First-principles data

1. Hf2TaSe6 in #148, two-dimensional (2D) nanosheet, N = 4 layers: r2SCAN+rVV10 density of states within about 0.2 eV of the Fermi energy 0.405 states/eV per atom